{"formula": "Sc3Rh2Al", "sg": "P4/mmm", "xc": "GGA-PBEsol", "bulk modulus [GPa]": 116}
{"formula": "K₃NaO₂", "sg": "#164", "xc": "GGA-PBEsol", "remark": "doubtful", "reciprocal of the direction-averaged inverse hole effective mass [m0]": 5.188}
{"formula": "La₂Au₃Cu", "sg": "#25", "case": "Ni_Au (next to 3 Au), 1 of 12 replaced", "xc": "WC", "density of electronic states g(E) within roughly 0.4 eV on either side of the Fermi level [states/eV per atom]": 0.685}
{"formula": "Rb₂NaRhBr₆(11-20) surface", "sg": "#164", "case": "11.0 Å thin film", "xc": "vdW-DF-cx", "remark": "doubtful: it includes the strain energy of another functional's geometry", "E_surf [J/m²]": 0.25}
{"formula": "Ba₂CaPt₇B₂", "sg": "#12", "xc": "HSE12s", "density of electronic states g(E) within roughly 0.4 eV on either side of the Fermi level [states/eV per atom]": 0.182}
{"formula": "Rb₂HgC₄N₄", "sg": "#227", "case": "P_C, 1 of 16 replaced", "xc": "DFT-LDA", "total spin magnetic moment of the cell [μ_B]": 1.001, "maximum local spin moment [μ_B]": 0.262}
{"formula": "Ti4Fe2PdPtSb4", "sg": "I-4", "xc": "evGW0@r2SCAN", "calculated band gap Eg [eV]": 0.97}
{"formula": "Ir₃Co", "sg": "#44", "xc": "PBEsol+DMFT", "maximum PM-phase persistent d-shell moment [μ_B]": 0.803, "maximum short-time (τ = 0) d-shell moment [μ_B]": 1.664, "m*/m_band": 1.586}
{"formula": "barium nickelate", "sg": "#186", "xc": "B3PW91", "calculated maximum bandgap in the neighbourhood of the Fermi energy [eV]": 3.315, "calculated HOMO-LUMO energy gap ΔEHL [eV]": 3.315}
{"formula": "AgCu2AsS4", "sg": "Pmn21", "xc": "HSE", "volumetric mass density [g/cm3]": 4.599, "average nearest-neighbor distance [Å]": 2.264, "length of lattice vector a [Å]": 7.793, "b-axis length [Å]": 6.454, "lattice parameter c [Å]": 6.290, "average distance from As to its 4 nearest neighbors [Å]": 2.196}
{"formula": "Co3PdNi3", "sg": "I4mm", "case": "neutral Ni-on-Co antisite (site 1 of 3), 35-atom cell, from the pure elements", "xc": "r²SCAN", "E_f [eV]": 0.03}
{"formula": "Fe₂PtCo₆", "sg": "#12", "xc": "MACE-MPA-0 (machine-learned potential)", "arithmetic mean of the Voigt and Reuss shear moduli [GPa]": 78.06, "Hill-averaged Young's modulus [GPa]": 205.3, "highest Γ-point phonon frequency of the simulation cell [cm-1]": 227.4, "νH": 0.315, "polycrystalline longitudinal sound velocity [km/s]": 5.300, "polycrystalline transverse sound velocity [km/s]": 2.754}
{"formula": "Ru5Ir4", "sg": "I4/mmm", "case": "(100) surface, 4.0 Å film", "xc": "HSE", "workfunction [eV]": 4.31}
{"formula": "HfPt₇", "sg": "#69", "xc": "GGA-PBEsol", "calculated band gap Eg [eV]": 0.00}
{"formula": "NiTa2O6", "sg": "P42/mnm", "case": "V substituting for Ta, 1 in 8", "xc": "DFT-LDA", "total spin magnetic moment of the cell [μ_B]": 8, "maximum local spin moment [μ_B]": 1.519}
{"formula": "BaSrZnP₂(110) surface", "sg": "#36", "case": "8.2 Å thin film", "xc": "PET-OMAD-S+D3(BJ) (machine-learned potential)", "E_surf [J/m²]": 1.15}
{"formula": "MgYPd₄Sn₂(10-10) surface", "sg": "#166", "case": "4.0 Å thin film", "xc": "MACE-MPA-0 (machine-learned potential)", "E_surf [J/m²]": 1.02}
{"formula": "Ta₅WAs₆", "sg": "#38", "xc": "r²SCAN", "average distance from Ta to its 5 nearest neighbors [Å]": 2.670}
{"formula": "Sc₃IrGa₅", "sg": "#157", "case": "Va_Ga (q = 0) (12-fold site), 27-atom simulation cell", "xc": "DFT-LDA", "density of electronic states g(E) within roughly 0.4 eV on either side of the Fermi level [states/eV per atom]": 0.474}
{"formula": "KLaSiSe₄", "sg": "#4", "case": "Bi_Si, 1 of 4 replaced", "xc": "HSE", "energy of substitution [eV]": 2.64}
{"formula": "IrGa2O6", "sg": "Pnnm", "xc": "GGA-PBEsol", "atomic volume [Å3/atom]": 10.7}
{"formula": "Pt₃CdO₆", "sg": "#65", "case": "Ag_Cd, 1 of 4 replaced", "xc": "GGA-PBEsol", "remark": "doubtful", "total spin magnetic moment of the cell [μ_B]": 0.087, "maximum local spin moment [μ_B]": 0.032}
{"formula": "Bi2S3", "sg": "P-1", "case": "neutral Bi vacancy (site 1 of 3), 30-atom cell", "xc": "r²SCAN", "mean radial displacement of the defect's first coordination shell (positive outward) [Å]": -0.131, "max. displacement of host atoms [Å]": 0.863}
{"formula": "MgV₅Ru₆", "case": "(001) film, around 13 Å thick, {110} surface in the parent cubic setting", "xc": "HSE", "calculated band gap Eg [eV]": 0.00}